Simulation summary

formula, symmetry, case, method, calculated bandgap energy [eV]
NiSe2, P-3m1, -, HSEsol, 0.0
Ca₂GeS₃, "P3̄m1, No. 164", same cell size and shape as Ca₂SnS₃, DFT-LDA, 1.8